Compound & Space group & Case & Method & Remark & ρ_res [μΩ-cm] & ρ_res/c (c = defect concentration) [μΩ cm per % of sites] \\
\hline
HfN (hafnium nitride) & #225 & chlorine atoms randomly occupying nitrogen lattice sites, 5.8 per 100 lattice sites, or 12% of the N sites, atoms at rest, averaged over directions & LDA + Kubo-Greenwood on PBEsol geometries & not checked against measurements & 32.9 & 5.7 \\